Computed values

WMo (Imma), (001) surface, 13.5 Å film by DFT (PBEsol) (remark: doubtful: it includes the strain energy of another functional's geometry) → surface energy 3.4 J/m2
rock-salt AlAs (Fm-3m), Hg substituting for Al, 1 in 16 by r²SCAN+SOC → density of states within about 0.4 eV of the Fermi level 0.351 states/eV per atom
rhombohedral Li3Ga2 (R-3m), (0001) facet, 9.2-Å-thick slab by WC → density of states within about 0.2 eV of the Fermi level 0.479 states/eV per atom
hexagonal ZrCo6Si5Ge (P6mm) by WC → computed band gap 0.0 eV
tetragonal LaAgSb2 (P4/nmm), (100) facet, 6.6-Å-thick slab by r2SCAN meta-GGA (remark: doubtful: it includes the strain energy of another functional's geometry) → surface energy 1.0 J/m2
orthorhombic Ga2Al2AsP3 (Fmm2), Cd_Al defect, 1 in every 8 substituted by DFT (PBEsol) → lattice constant a 7.822 Å, lattice constant b 7.768 Å, lattice constant c 11.12 Å, mean distance from the doped site to its 4 nearest neighbours 2.522 Å, change in volume per atom 1.103 %
beta-NaFeO2-type LiGaSe2, I_Se defect (site 1 of 2), 1 in every 16 substituted by DFT (PBEsol) → net spin moment of the cell 0.926 μB, largest spin moment on one atom 0.176 μB
rhombohedral GeBi2Se2Te2 (R-3m) by DFT (PBEsol) → lowest optical phonon at the zone centre (negative if imaginary) 35.36 cm⁻¹